r2SCAN meta-GGA predicts that Ga$_{6}$N$_{2}$P$_{3}$As (No. 156) has an E$_{form}$ of -0.30 eV atom⁻¹.
MACE-MPA-0 (machine-learned potential) gives HfNi$_{2}$Si$_{2}$ (No. 139) an E$_{form}$ of -0.77 eV atom⁻¹.
PBEsol+D3(BJ)-ATM gives ScInS2 (P63/mmc) an E$_{form}$ of -1.46 eV atom⁻¹.
vdW-DF3-opt2 gives CuS$_{2}$Cl (No. 20) an E$_{form}$ of -0.36 eV atom⁻¹.